Simulation summary

compound & symmetry & case & functional & remark & result \\
\hline
ordered Hf$_{0.5}$Zr$_{0.5}$O$_{2}$ & P2$_{1}$, no. 4 & Li$_{\mathrm{Zr}}$, ordered phase of the alloy & r²SCAN & - & number of unpaired electrons (q = +2) 1; number of unpaired electrons (q = +1) 0.0; number of unpaired electrons (q = -1) 0.0; number of unpaired electrons (q = -3) 0.0; Li local moment for q = +2 (PAW sphere) 0.00 Bohr magnetons \\
tetragonal PbTiO3 & P4mm & Au on Ti's site & r²SCAN & the spin is unsure & number of unpaired electrons (q = +1) 0.0; number of unpaired electrons (q = 0) 1; number of unpaired electrons (q = -1) 0.0; number of unpaired electrons (q = -3) 0.0; Au local moment for q = 0 (PAW sphere) 0.29 Bohr magnetons \\
Si$_{2}$CN$_{4}$ (silicon carbodiimide nitride) & Aea2, no. 41 & Sr$_{\mathrm{Si}}$ & r²SCAN & - & number of unpaired electrons (q = -1) 1; number of unpaired electrons (q = -2) 0.0 \\
YAG (YAG) & Ia$\bar{3}$d, no. 230 & Be$_{\mathrm{Y}}$ & r²SCAN & - & number of unpaired electrons (q = +1) 0.0; number of unpaired electrons (q = 0) 1; number of unpaired electrons (q = -1) 0.0 \\